First-principles data

* BiScO3 in No. 8: DFT-PBEsol formation energy from the elements -2.36 eV/atom
* Zn3LiSbO6 in No. 167: DFT-PBEsol formation energy from the elements -1.47 eV/atom
* NbWMo in Fmm2, +3.6% biaxial strain in the (001) plane, other dimensions held: DFT-PBEsol average nearest-neighbor distance ⟨d_NN⟩ 2.748 Å, minimum first-shell distance around Nb 2.816 Å, largest Nb–ligand distance in the first coordination shell 2.858 Å
* ZnCu6Ge in No. 187, under biaxial strain of +1.6% in the (0001) plane, other dimensions fixed: DFT-PBE mean density of states in a window of roughly ±0.2 eV centred on E_F 0.319 states/eV per atom
* TaSiC2 in No. 6: DFT-PBE formation energy from the elements 0.06 eV/atom
* Ni2Pd in No. 164, [0001] axis strained uniaxially by +2%: DFT-PBEsol lattice parameter a 2.588 Å, c lattice constant 6.290 Å, mass per unit volume 10.19 g/cm^3, average nearest-neighbor distance ⟨d_NN⟩ 2.490 Å, minimum first-shell distance around Pd 2.588 Å, largest Pd–ligand distance in the first coordination shell 2.643 Å
* ordered Sn0.375Si0.625 in No. 215, under 2 GPa pressure: DFT-r2SCAN computed lowest direct bandgap 0.764 eV
* ordered Ta0.5Nb0.5Ru in No. 123: PET-OMat-S (machine-learned potential) c44 68.91 GPa
* ordered AlP0.375As0.625 in No. 8, Cm atomic arrangement with 54% mixed pairs: DFT-PBE formation energy from the elements -0.53 eV/atom
* germanium selenide, sheet, ε_biax = -1% in plane: PET-OMAD-S (machine-learned potential) lowest zone-centre optic mode frequency (negative when imaginary) 72.97 cm-1
* zinc-blende cadmium sulfide: DFT-r2SCAN shear modulus (VRH average) 17.08 GPa, E_VRH 46.83 GPa, c11 72.94 GPa, c12 54.59 GPa, c44 25.85 GPa [experiment: CdS (P63mc): Young's modulus = 45 GPa; CdS (hexagonal, P63mc): shear modulus = 15 GPa (293 K, polycrystal average from single-crystal data)]
* ScAl3O6 in P-3m1, -3% biaxial strain in the (0001) plane: DFT-PBEsol computed lowest direct bandgap 4.542 eV
* VTiS4 in No. 164, -2.4% isotropic strain within the (0001) plane: PBE+D3(BJ) net spin moment 0.07 μ_B/atom
* CdI2-type hafnium disulfide, -3% isotropic strain within the (0001) plane: LDA (VWN) computed bandgap energy 0.37 eV [experiment: unstrained HfS2 (P-3m1): band gap = 1.9 eV]
* TiSnTe4 in P2/m, at 4 GPa: DFT (LDA) mean density of states in a window of roughly ±0.2 eV centred on E_F 0.503 states/eV per atom
* ordered Ge0.2Si0.8C in No. 82: GFN1-xTB (tight binding) c13 134.9 GPa, c33 318.1 GPa, c44 168.7 GPa, Hill-averaged Poisson ratio 0.225, Vickers hardness (empirical model) 19.94 GPa, longitudinal wave speed c_L in a polycrystal 10.24 km/s
* AgAu in No. 166: MS2 formation energy from the elements -0.05 eV/atom [experiment: Ag0.5Au0.5 (alloy, Fm-3m): formation enthalpy = -0.95 kcal/mol, or -0.0412 eV/atom (solid solution)]
* gold dioxide in No. 136: r2SCAN+rVV10 (remark: doubtful: it includes the strain energy of another functional's geometry) formation energy from the elements 0.04 eV/atom
* half-Heusler SnAuMg in No. 216, [110] axis strained uniaxially by +2.4%: DFT-r2SCAN mean density of states in a window of roughly ±0.2 eV centred on E_F 0.334 states/eV per atom, mean Fermi speed 10.19 10⁵ m/s
* Cs2HfCl3I3 in R3m: DFT-PBE (remark: doubtful) c lattice constant 19.53 Å
* ordered Na0.6Li0.4F in No. 166, [0001] axis strained uniaxially by +1.5%: DFT-PBEsol volume 10.7 Å^3/atom
* BaAg2O2 in I41/amd, +1% biaxial strain in the (110) plane: DFT-PBEsol energy relative to the unstrained structure 1.182 meV/atom, ⟨σ_∥⟩ (tension positive) 1.107 GPa
* InGa3Te2Se2 in P3m1, +1% uniaxial strain along [0001]: PBE+D3(BJ) (remark: without LO-TO splitting) maximum zone-center phonon frequency (no LO-TO splitting) 281 cm-1
* AlAg2Co2Sb in No. 156: SevenNet-l3i5 (machine-learned potential) c44 17.47 GPa